Calculated properties

At the HSE06 level, the (100) surface of MgZr2Sn (I4/mmm) (8.6 Å film) shows a DOS near E<sub>F</sub> (about ±0.2 eV) of 0.693 states/eV per atom.
At the SCAN+rVV10 level, LaPdSiGe (Amm2) (remark: doubtful: it includes the strain energy of another functional's geometry) shows an energy relative to the composition-weighted average of LaPdGe<sub>2</sub> and LaPdSi<sub>2</sub> in their Cmcm forms of 13.45 meV per atom.
At the rev-vdW-DF2 level, an isolated sheet of NiPtS<sub>4</sub> (P2/m) (2 layers) shows a cleavage energy E<sub>cl</sub> of 0.48 J/m^2.
At the r2SCAN level, a neutral As vacancy in In4AsSb3 (I-42m) (32-atom cell) shows an avg. 1NN radial relaxation around the defect (+ outward, − inward) of -0.281 Å and a maximum host-atom displacement of 0.291 Å.
According to HSE06, the (001) surface of AgMgBa (Pnma) (17.9 Å film) (remark: doubtful: it includes the strain energy of another functional's geometry) has an E<sub>surf</sub> of 0.52 J/m^2.
According to HSE06, the point defect P<sub>Se</sub> (site 4 of 4) in ReW<sub>3</sub>Se<sub>8</sub> (Imm2) (1 in 16) has a DOS near E<sub>F</sub> (about ±0.4 eV) of 0.147 states/eV per atom.
According to HSEsol, a sheet of ZnPS3 has a calculated widest band gap in the vicinity of the Fermi level of 4.013 eV and a calculated energy of the lowest unoccupied state relative to the highest occupied state of 4.013 eV.
At the r2SCAN level, Ni<sub>2</sub>RhV (P4/mmm) shows a C33 of 365.6 GPa, a C44 of 161.4 GPa, a VRH Poisson's ratio of 0.288, a longitudinal wave velocity of the polycrystalline aggregate of 6.588 km s⁻¹, a polycrystalline transverse sound velocity of 3.594 km s⁻¹ and a Debye temperature from elastic constants of 524.5 K.